Computed values

* Na5Fe3F14 (P4/mnc): r2SCAN+U ΔE to next VB (same spin) 0.00 eV, absolute energy difference between the majority- and minority-spin VBMs 0.21 eV
* KTi2Br8 (P-1): r2SCAN+U+rVV10 shifted to the HSE06 gap RI (long-wavelength limit) 1.88, optical permittivity ε_opt 3.55, 589 nm refractive index 1.97, Δn (long-wavelength limit) 0.034, Δn at 589 nm 0.026, optical absorption edge at 1 μm⁻¹ (direct transitions only) 1.64 eV